Simulation summary

Q: What does r2SCAN give for monoclinic CaY2IrO6 [#14]?
A: The largest spin moment within a sphere is 0.48 μB and the best other order less best altermagnet is -1.3 meV per magnetic atom.

Task: estimate the r2SCAN+U result for CaYMo2O8 [I-4].
Answer: largest spin moment within a sphere 0.46 μB

Q: What does r2SCAN+U give for orthorhombic Sr5Co2F16 [#68]?
A: The largest spin moment within a sphere is 3.15 μB and the best other order less best altermagnet is -0.6 meV per magnetic atom.

Q: What does r2SCAN+rVV10 give for monoclinic HgV2Se4 [#12]?
A: The largest spin moment within a sphere is 1.26 μB.

Task: estimate the r2SCAN+rVV10 result for monoclinic K2PaPo3 [#12].
Answer: largest spin moment within a sphere 1.12 μB

Task: estimate the r2SCAN+U result for triclinic BaCuHg2F8 [#2].
Answer: largest spin moment within a sphere 0.78 μB

Q: What does r2SCAN+U+rVV10 give for monoclinic RbMnInI4 [#11]?
A: The largest spin moment within a sphere is 4.48 μB.

Q: What does r2SCAN give for tetragonal VPdPt2 [#139]?
A: The largest spin moment within a sphere is 1.39 μB.